Task: estimate the PBEsol on HSE06 geometries result for the Lu–Al complex (Lu(Hf)–Al(Hf)) in m-hafnium oxide (charge -1, spin 1/2, about C1 symmetry, nucleus: O with 3 Hf at 2.04 to 2.13 Å, 4.92 Å from the atom with the most spin) (remark: this charge is never the stable one).
Answer: isotropic ¹⁷O hyperfine coupling a -2.04 MHz, axial ¹⁷O hyperfine coupling b (A∥ = a + 2b) -3.33 MHz and net spin on the atom (in its Voronoi cell) 0.020 electrons